Computed values

crystal & symmetry & system & theory & remark & result \\
\hline
perovskite-type SrHfO$_{3}$ with 1 Ca on the Hf sublattice and 1 vacancy on the O sublattice per 8 formula units & - & lowest arrangement found, stress-free, space group P1 & r2SCAN+rVV10 & not checked against measurements & CN_eff(Hf) 5.8; largest hafnium shift from the ideal position 0.19 Å; avg. bond distance for Ca 2.198 Å; shortest nearest-neighbour bond length at Ca sites 2.171 Å; CN_eff(Ca) 5; largest calcium shift from the ideal position 0.02 Å \\
amorphous Si$_{3}$N$_{4}$ with 4.3×10¹⁴ cm⁻² NH$_{2}$ and 4.3×10¹⁴ cm⁻² NH & - & reaction N-H* + HfCl4 → N-HfCl3* + HCl at a full inhibitor layer of 1,2,4-triazole (bound by triazole + NH2* → C2H2N3* + NH3; 3.4 per nm²), less one molecule per cell,, 1.16 nm² cell, gas at 10 Pa & transition-state theory on rev-vdW-DF2//r2SCAN+rVV10 & not checked against measurements; an unconfirmed saddle; its edge-sharing tetrahedra may be unusually reactive; one patch of a glass that a learned potential made; the slab has a lower form; with estimated vibrations & log10 of the net turnover frequency in s⁻¹ at 150 °C, neglecting competing reactions -14.9; log10 of the net turnover frequency in s⁻¹ at 250 °C, neglecting competing reactions -9.7; log10 of the net turnover frequency in s⁻¹ at 350 °C, neglecting competing reactions -6.1 \\
bare Ru(0001) surface & - & reaction Ta(NMe2)5 → Ta(NMe2)4* + NMe2* (Ta(NMe2)5 = pentakis(dimethylamido)tantalum) at a full inhibitor layer of bis(dimethylamino)dimethylsilane (bound by SiMe2(NMe2)2 → SiC6H17N2* + ½ H2; 1.9 per nm²), 1.57 nm² cell & rev-vdW-DF2//r2SCAN+rVV10 & not checked against measurements; an unconfirmed saddle; the inhibitors move aside, over an unknown barrier & apparent barrier (transition state vs. separated reactants) 2.07 eV; reaction barrier from the adsorbed state 2.68 eV; change in transition-state energy on inhibition, inhibited minus uninhibited, most favourable site on each surface 3.67 eV \\
anatase-type TiO$_{2}$ with Te occupying 2 of the Ti sites in 8 formula units & - & one quasi-random cell, stress-free, space group P-1 & r2SCAN+rVV10 & not checked against measurements & shortest unit-cell edge 3.773 Å; middle lattice parameter 3.864 Å; length of the longest cell axis 10.745 Å; volume per formula unit 38.68 Å^3; largest deviation of an atom from its ideal position 0.86 Å \\
monoclinic HfO2(010) between Mo(110) electrodes & - & Hf atom (bonded to 5 O at 1.98 to 2.40 Å; 2.5 Å into the monoclinic HfO2(010) from the electrode's outer plane) in a stack & PBEsol ΔSCF on r2SCAN geometries & atoms' shifts narrowly missed their lab check; one small model of the interface; a final state screened by an electron from the metal, up to 1 eV under the poorly screened one; the oxide's binding energies are probably too high & ΔBE (Hf 4f, Fermi-referenced solid minus vacuum-referenced HfF$_{4}$ gas) -8.95 eV \\
interstitial H in amorphous In-Ga-Zn-O with an In:Ga:Zn atomic ratio of 4:1:1 & - & 174-atom sample no. 3, Fermi level at the conduction band minimum, against ½H2 & HSE06 (relaxed in HSE06) & a learned potential made the glass; the activation energy is too high, to judge by measurements & sum of the lowest formation energy and the long-range migration barrier, charge +1 0.09 eV \\
intermediate in the aqueous oxidation of the Si-Si bond of Si(SiH3)2(OH)-SiH3 (a cluster model of silicon) by HO2⁻ & - & 1 further explicit water, etchant at 1 mol/L, multistep oxidation; at this point: adduct & B3LYP-D4/C-PCM & - & interatomic distance r(Si-Si) for the bond to the departing group 2.355 Å \\
gaseous [Sr(NH2)2]2 & - & - & PBE0-D3(BJ) & - & min. d(Sr-N) (central atom–ligand) 2.347 Å; r$_{max}$(Sr–N), central atom to ligand 2.669 Å; intrinsic atomic orbital (IAO) charge of the central Sr atom 1.78 e; QTAIM atomic charge q(Sr) at the central atom 1.60 e; d(M···M), M = central atom 3.336 Å \\
gaseous Ga(iPr)3 & - & name: triisopropylgallium & B2GP-PLYP-D3(BJ)//ωB97X-D3(BJ) & - & vertical ionisation energy (VIE) 8.23 eV \\
monoclinic HfO$_{2}$ & - & Vac$_{\mathrm{Hf}}$, net spin 1 μB at charge -3 and 0 μB at charge -4 & DD-r2SCAN & one charge is never the lowest (negative U); such values missed their lab check & vertical emission energy for radiative electron capture at charge state -3 2.47 eV; E$_{opt}$ (vertical), electron photoionization to the conduction band from charge -4 5.59 eV \\
perovskite-type SrTiO$_{3}$ with 1 Sr atom and 1 O atom removed from a cell of 8 formula units & - & lowest arrangement found, stress-free, space group Amm2, pseudocubic axes a ≤ b ≤ c & DFT (LDA) & not checked against measurements & lattice parameter a 3.846 Å; lattice parameter b 3.846 Å; lattice parameter c 3.850 Å; volume per formula unit 56.95 Å^3; average cation–anion–cation bond angle between linked octahedra 169.7 deg \\
Σ53 (950)[001] symmetric tilt grain boundary in fcc Al & - & - & RPBE & the same calculation in r2SCAN missed its lab check & grain boundary energy 0.513 J m⁻² \\
isolated neutral Co–I diatomic system & - & lowest electronic state found, relative to the separate atoms & scalar-relativistic CCSD(T) & not checked against measurements & interatomic potential energy U(r) at r = 1.5 Å 15.90 eV; interatomic potential energy U(r) at r = 1.6 Å 9.332 eV; interatomic potential energy U(r) at r = 1.8 Å 1.993 eV; interatomic potential energy U(r) at r = 2 Å -1.083 eV; interatomic potential energy U(r) at r = 2.2 Å -2.186 eV \\
electron-attachment-induced SH loss from gas-phase Al(SH)$_{3}$ giving Al(SH)$_{2}$⁻ & - & - & PBE0-D3(BJ)//ωB97X-D3(BJ) & not checked against measurements & 0 K thermochemical threshold energy 1.96 eV \\
Ti(NMe2)4 adsorbed on bare anatase TiO2(101) & - & coverage 0.52 per nm², reacted: split into TiC6H18N3 (on O and Ti) and C2H6N (on Ti), 1 Ti-N bond opened & ωB97M-V//r2SCAN+rVV10 & not checked against measurements; other products may be lower & adsorption energy of the reacted state relative to the gas-phase molecule (negative if exothermic) -2.49 eV \\
InGaZnO4 (R3m) with Y on 25% of the Ga sites (3.1×10²¹ cm⁻³) & - & crystal with Ga and Zn in separate layers, periodic array of neutral dopants, at the undoped r2SCAN lattice, no spin-orbit coupling & HSE06 on r2SCAN geometries & not checked against measurements & electron–dopant scattering potential (rms matrix element × cell volume) for states 1.12 Å⁻¹ apart and 2.69 eV from the band edge 80 eV Å³ \\
O adatom on free-standing monolayer 2H-MoSe$_{2}$ & - & - & r2SCAN+rVV10 & the same atoms are lower as another defect; not checked against measurements & zero-charge defect formation energy, O$_{2}$ gas reservoir 0.31 eV \\
NiSi(010) (clean surface, Pnma indexing, b = shortest axis) & - & surface Ni atom (bonded to 4 Si, and to Cl and Mo of the adsorbate; 0.3 Å above the adsorbate-free surface's top heavy atom) beside intact adsorbed MoOCl4, coverage 0.89 per nm² & RPBE ΔSCF on r2SCAN+rVV10 geometries & its lab check passed, but had no case like this; the thin slab distorts; the surface is metastable, as it has a lower form; at best metastable, as a reacted form is lower & Ni 2p3/2 binding energy shift relative to the substrate peak -0.74 eV \\
Cl adlayer on the Al-terminated Al$_{3}$Ti(110) surface & - & 1.4 nm² cell & optB88-vdW//rev-vdW-DF2 & not checked against measurements & adlayer formation energy per adsorbate at 0.7/nm², with gas-phase Cl$_{2}$ as the reference state -2.33 eV; adlayer formation energy per adsorbate at 2.9/nm², with gas-phase Cl$_{2}$ as the reference state -2.34 eV; adlayer formation energy per adsorbate at 4.3/nm², with gas-phase Cl$_{2}$ as the reference state -2.34 eV \\
amorphous In-Ga-Zn oxide (In:Ga:Zn = 1:4:1) & - & Ga atom (bonded to 4 O; 3.36 Å from the defect) at interstitial H (charge -1; as H on metal; nearest metals Ga at 1.6 Å, Ga at 2.5 Å, In at 2.7 Å, Ga at 2.9 Å and Ga at 3.4 Å) & HSE06 on r2SCAN geometries & such values missed their lab check; a learned potential made the glass; usually not the lowest form at this charge & quadrupole interaction constant C_Q of the ⁷¹Ga nucleus -15.0 MHz \\
gaseous GeH(OH) & - & name: hydrido(hydroxo)germanium & ωB97M-V//ωB97X-D3(BJ) & not checked against measurements & vertical ionisation energy (VIE) 9.32 eV; AIE 9.01 eV; vertical electron affinity 0.33 eV; electron affinity E(optimized neutral) − E(optimized anion) 0.52 eV; vertical electron detachment energy of the anion 0.57 eV \\
Si-O bond breaking (Sn silicate cluster: Si(OH)$_{3}$-OSn(OH)$_{3}$, etchant: HF + H$_{3}$O⁺, solvent: water) & - & 3 further explicit waters, etchant at 1 mol/L, its parts already together, associative path & ωB97M-V/SMD//B3LYP-D4 & this method missed its lab check; the metal has fewer neighbors than in many solids, so may react far more easily than its film; the metal may hold too few waters; forms with a further bridge, which can be much lower, were left out & gas-phase electronic energy component of the Gibbs free energy of activation at 25 °C 39.4 kJ mol⁻¹; ΔΔG‡_solv (continuum model, 25 °C) -9.7 kJ mol⁻¹; ΔZPVE term in ΔG‡ (25 °C) 7.7 kJ mol⁻¹; thermal contribution to the activation enthalpy (excluding zero-point energy) at 25 °C -5.0 kJ mol⁻¹; contribution of the entropy of activation to ΔG‡ at 25 °C (−TΔS‡) 11.4 kJ mol⁻¹ \\
the gas-phase dissociative ionization e⁻ + TaEt → Ta⁺ + C2H5 + 2 e⁻ & - & - & CCSD(T)//ωB97X-D3(BJ) & not checked against measurements; an atom's spin-orbit lowering may be too small & 0 K thermochemical threshold energy 9.92 eV \\
Si(110) with H termination away from the reaction site & - & reaction SiH2Cl* + H* → SiH2* + HCl(g) (elimination from an adsorbed fragment; the group's Cl leaves with the other site's H) at two bonded surface atoms (Ge-SiH2Cl and Ge-H), 1.25 nm² cell & rev-vdW-DF2//r2SCAN+rVV10 & not checked against measurements; the path's product lies well above the lowest & reaction energy with products at infinite separation 2.47 eV \\
the aqueous cleavage of the Si-H bond of Si(SiH3)F2-H (a cluster model of silicon) by OH⁻ & - & 3 further explicit waters, etchant at 1 mol/L, associative path & ωB97M-V/SMD//B3LYP-D4 & this method missed its lab check; no saddle was found, so a constrained structure stands in for it & electronic energy of the first transition structure (Si–O formation accompanied by H transfer) measured from the reactants at infinite separation -18.2 kJ mol⁻¹ \\
B82-Zr2Al & P63/mmc & r2SCAN structure & LAK + Boltzmann transport with a constant mean free path & the same calculation in r2SCAN missed its lab check; a component's sign depends on the scattering that is assumed & weak-field ordinary Hall coefficient at 295 K with the magnetic field along the a axis 0.271 ×10⁻¹⁰ m³/C; normal Hall coefficient at 295 K in a weak magnetic field parallel to c (negative for n-type conduction) 3.85 ×10⁻¹⁰ m³/C; directional mean of the ordinary Hall coefficient for ω$_{cτ}$ ≪ 1 at 295 K (R$_{H}$ < 0 for electrons) 1.46 ×10⁻¹⁰ m³/C \\
bare Mo(110) surface & - & tricarbonyl(cycloheptatriene)molybdenum adsorbed on a full inhibitor layer of butylphosphonic acid (bound by BuPO3H2 → PC4H10O3* + ½ H2; 5.9 per nm²), 1.54 nm² cell & optB88-vdW//r2SCAN+rVV10 & not checked against measurements & ΔE$_{ads}$ for the molecularly adsorbed state (negative = stable) -0.63 eV \\
2H-MoS$_{2}$ & - & La$_{\mathrm{Mo}}$ & r2SCAN+rVV10 with HSE06 band edges & a charge may not be stable; this method missed its lab check & minimum stable charge state -3 e \\
atomic H adsorbed on clean Pd(111) & - & coverage 0.95 per nm² & rev-vdW-DF2 & the same calculation in r2SCAN+rVV10 missed its lab check & adsorption energy, negative when adsorption is favourable -3.01 eV; ΔE$_{ads}$ relative to ½ H$_{2}$(g) -0.58 eV \\
m-ZrO$_{2}$ & - & Ni$_{\mathrm{Zr}}$, in its lowest form at each charge & DFT-HSE06 & the supercell may bias an open shell's anisotropy; not checked against measurements & Fermi level above E$_{V}$ at which the stable charge state changes between -1 and -2, for a hydrostatic volume change of -1.5% 1.492 eV; Fermi level above E$_{V}$ at which the stable charge state changes between -1 and -2, for a hydrostatic volume change of +1.5% 1.367 eV; (-1/-2) charge transition level above the VBM at -2% biaxial strain in the (001) plane 1.726 eV; (-1/-2) charge transition level above the VBM at +2% biaxial strain in the (001) plane 1.255 eV; Fermi level above E$_{V}$ at which the stable charge state changes between -1 and -2, at -1% strain under uniaxial stress along [100] 1.479 eV; Fermi level above E$_{V}$ at which the stable charge state changes between -1 and -2, at +1% strain under uniaxial stress along [100] 1.366 eV \\
isolated neutral B–W diatomic system & - & lowest electronic state found, relative to the separate atoms & scalar-relativistic PBE0 & not checked against measurements; lacks spin-orbit coupling, which matters here & interatomic potential energy U(r) at r = 1.3 Å 6.707 eV; interatomic potential energy U(r) at r = 1.4 Å 2.632 eV; interatomic potential energy U(r) at r = 1.5 Å 0.149 eV; interatomic potential energy U(r) at r = 1.6 Å -1.308 eV; interatomic potential energy U(r) at r = 1.8 Å -2.588 eV \\
gaseous SeH(SH) & - & name: hydrido(sulfanyl)selenium & ωB97X-D3(BJ) & - & vibrational wavenumber in the harmonic approximation (mode 1 out of 6, lowest first) 412 cm-1; vibrational wavenumber in the harmonic approximation (mode 2 out of 6, lowest first) 440 cm-1; vibrational wavenumber in the harmonic approximation (mode 3 out of 6, lowest first) 814 cm-1; vibrational wavenumber in the harmonic approximation (mode 4 out of 6, lowest first) 879 cm-1; vibrational wavenumber in the harmonic approximation (mode 5 out of 6, lowest first) 2456 cm-1; vibrational wavenumber in the harmonic approximation (mode 6 out of 6, lowest first) 2737 cm-1 \\